Compound & Symmetry & System & Method & Remark & Result \\
\hline
BaSn$_{2}$O$_{3}$ & Imma & - & HLE16 & - & hole effective mass m$_{h}$* harmonically averaged over directions 0.747 m_e \\
delafossite copper(I) gallium oxide & - & at 2.5 GPa & DFT-r2SCAN & - & volumetric strain -1.446 % \\
EuLiSF & P4/nmm & - & DFT-HSE06 & - & bulk modulus B 53 GPa \\
RbSnP & R3m & - & DFT-PBEsol & - & hole effective mass m$_{h}$* harmonically averaged over directions 0.331 m_e; G$_{H}$ 18.62 GPa; Hill Young's modulus E$_{H}$ 46.36 GPa; elastic tensor component C$_{11}$ 61.74 GPa; elastic tensor component C$_{12}$ 20.72 GPa \\
Sr$_{6}$HfO$_{8}$ & Fm$\bar{3}$m & - & SevenNet-0 (machine-learned potential) & - & bulk modulus B 88 GPa \\
InAu2Al & P4/mmm & - & SCAN+rVV10 & - & N(E) within ~0.2 eV of E$_{F}$ 0.343 states/eV per atom; Fermi velocity averaged over the Fermi surface 11.41 10⁵ m/s \\
Sc$_{2}$HfCu & P4/mmm & -1% uniaxial strain along [001] & DFT-r2SCAN & - & average Poisson strain 0.321 % \\
A15 Ta$_{3}$Au & Pm$\bar{3}$n & -0.5% biaxial strain in the (001) plane & MACE-MPA-0 (machine-learned potential) & without LO-TO splitting & maximum zone-center phonon frequency (no LO-TO splitting) 90 cm-1 \\
half-Heusler ScNiSb & F-43m & - & PET-OMAD-S (machine-learned potential) & - & Poisson's ratio (Voigt–Reuss–Hill average) 0.257; speed of sound (longitudinal, polycrystalline) 5.311 km s⁻¹; shear sound speed (polycrystalline) 3.039 km s⁻¹; Debye temperature from elastic wave velocities 381.4 K \\
Mg$_{3}$PI$_{3}$ & Pm & - & PET-MAD-S 1.6+D3(BJ) (machine-learned potential) & - & G$_{H}$ 10.18 GPa; Hill Young's modulus E$_{H}$ 26.50 GPa; Poisson's ratio (Voigt–Reuss–Hill average) 0.302; speed of sound (longitudinal, polycrystalline) 3.227 km s⁻¹; shear sound speed (polycrystalline) 1.719 km s⁻¹; Debye temperature from elastic wave velocities 177.6 K \\
AlPbO$_{3}$ & P$\bar{3}$1m & - & DFT-r2SCAN & - & V/N 14.9 Å^3/atom \\
Mn2OSe & Fdd2 & - & PBEsol+DMFT & - & long-time d-shell moment in the paramagnet (maximum over sites) 4.786 Bohr magnetons; highest instantaneous on-site magnetic moment of the d electrons 4.808 Bohr magnetons \\
RbAgS & P63/mmc & - & SCAN & - & calculated band gap 0.72 eV \\
TaMo5 & Cmmm & +2% biaxial strain in the (001) plane, other dimensions held & EAM (force field) & - & lowest optical-branch frequency at the BZ center (negative for an imaginary mode) 135.7 cm-1 \\
PbSi$_{2}$Ge$_{3}$ & Imm2 & - & DFT-PBEsol & - & lowest optical-branch frequency at the BZ center (negative for an imaginary mode) 44.44 cm-1; average lattice thermal conductivity at 300 K 14.54 W/m-K; isotopically pure lattice thermal conductivity κ$_{pure}$ at 300 K, averaged over x, y and z 15.33 W/m-K \\
Y$_{3}$Ru$_{2}$In & P4/mmm & +2% biaxial strain in the (110) plane & DFT-HSE06 & - & lowest optical-branch frequency at the BZ center (negative for an imaginary mode) 62.54 cm-1 \\